We ran DFT-r2SCAN on Ca2YNi4Ga2 [C2/m] and found that its stiffness matrix element C11 is 108 GPa, its stiffness matrix element C12 is 49.4 GPa, its stiffness matrix element C13 is 54.6 GPa, its stiffness matrix element C22 is 153 GPa, its stiffness matrix element C23 is 66.3 GPa and its stiffness matrix element C33 is 123 GPa. We ran DFT-r2SCAN on Sc2Hf [C2/m] and found that its stiffness matrix element C44 is 46.9 GPa, its stiffness matrix element C55 is 47.6 GPa, its stiffness matrix element C66 is 45.8 GPa, its stiffness matrix element C15 is 2.2 GPa, its stiffness matrix element C25 is 3.1 GPa and its stiffness matrix element C35 is 1.3 GPa. We ran DFT-r2SCAN on CuAu2Zn4 [#166] and found that its stiffness matrix element C11 is 151 GPa, its stiffness matrix element C12 is 116 GPa, its stiffness matrix element C13 is 88.7 GPa, its stiffness matrix element C33 is 148 GPa, its stiffness matrix element C44 is 15.5 GPa and its stiffness matrix element C14 is -11.2 GPa. We ran DFT-r2SCAN on La2Ir4CuGe3 [P-4m2] and found that its stiffness matrix element C11 is 222 GPa, its stiffness matrix element C12 is 129 GPa, its stiffness matrix element C13 is 131 GPa, its stiffness matrix element C33 is 225 GPa, its stiffness matrix element C44 is 54.9 GPa and its stiffness matrix element C66 is 58.2 GPa. We ran DFT-r2SCAN on BaLaNi4Si2 [#187] and found that its stiffness matrix element C11 is 190 GPa, its stiffness matrix element C12 is 68.8 GPa, its stiffness matrix element C13 is 48.0 GPa, its stiffness matrix element C33 is 139 GPa and its stiffness matrix element C44 is 14.8 GPa. We ran DFT-r2SCAN on HfTa8Nb2 [#12] and found that its stiffness matrix element C44 is 57.4 GPa, its stiffness matrix element C55 is 50.5 GPa, its stiffness matrix element C66 is 53.4 GPa, its stiffness matrix element C15 is 2.1 GPa, its stiffness matrix element C25 is -0.4 GPa and its stiffness matrix element C35 is 1.2 GPa. We ran DFT-r2SCAN on MoRh2Cu [#59] and found that its stiffness matrix element C11 is 439 GPa, its stiffness matrix element C12 is 143 GPa, its stiffness matrix element C13 is 203 GPa, its stiffness matrix element C22 is 441 GPa, its stiffness matrix element C23 is 183 GPa and its stiffness matrix element C33 is 405 GPa. We ran r2SCAN+rVV10 on ordered MgTe0.8S0.2 [#119] and found that its stiffness matrix element C11 is 66.2 GPa, its stiffness matrix element C12 is 25.9 GPa, its stiffness matrix element C13 is 36.5 GPa, its stiffness matrix element C33 is 47.7 GPa, its stiffness matrix element C44 is 19.6 GPa and its stiffness matrix element C66 is 10.2 GPa. When Ti3Zn2N [#213] is calculated with DFT-r2SCAN, the stiffness matrix element C11 is 282 GPa, the stiffness matrix element C12 is 92.3 GPa and the stiffness matrix element C44 is 115 GPa. When AuTeO4 [C2/m] is calculated with DFT-r2SCAN, the stiffness matrix element C11 is 269 GPa, the stiffness matrix element C12 is -18.6 GPa, the stiffness matrix element C13 is 8.5 GPa, the stiffness matrix element C22 is 316 GPa, the stiffness matrix element C23 is 111 GPa and the stiffness matrix element C33 is 248 GPa. We ran r2SCAN+rVV10 on K2SnSe3 [#2] and found that its stiffness matrix element C44 is 12.5 GPa, its stiffness matrix element C55 is 6.2 GPa, its stiffness matrix element C66 is 5.6 GPa, its stiffness matrix element C14 is 2.0 GPa, its stiffness matrix element C15 is -3.3 GPa and its stiffness matrix element C16 is -2.7 GPa. We ran DFT-r2SCAN on La2RhAu3Al4 [#115] and found that its stiffness matrix element C11 is 165 GPa, its stiffness matrix element C12 is 62.4 GPa, its stiffness matrix element C13 is 90.1 GPa, its stiffness matrix element C33 is 141 GPa, its stiffness matrix element C44 is 46.0 GPa and its stiffness matrix element C66 is 21.2 GPa. When Zr5Ge3 [#140] is calculated with DFT-r2SCAN, the stiffness matrix element C11 is 251 GPa, the stiffness matrix element C12 is 66.2 GPa, the stiffness matrix element C13 is 83.5 GPa, the stiffness matrix element C33 is 180 GPa, the stiffness matrix element C44 is 79.0 GPa and the stiffness matrix element C66 is 80.4 GPa. We ran DFT-r2SCAN on LaCoN3 [P-1] and found that its stiffness matrix element C45 is 12.4 GPa, its stiffness matrix element C46 is 18.5 GPa and its stiffness matrix element C56 is 4.5 GPa. When full-Heusler Na2TlSb is calculated with r2SCAN+rVV10, the stiffness matrix element C11 is 53.7 GPa, the stiffness matrix element C12 is 17.1 GPa and the stiffness matrix element C44 is 26.4 GPa. When ordered InSb0.5As0.5 [#115] is calculated with r2SCAN+rVV10, the stiffness matrix element C11 is 90.9 GPa, the stiffness matrix element C12 is 23.9 GPa, the stiffness matrix element C13 is 41.1 GPa, the stiffness matrix element C33 is 74.1 GPa, the stiffness matrix element C44 is 32.3 GPa and the stiffness matrix element C66 is 16.4 GPa.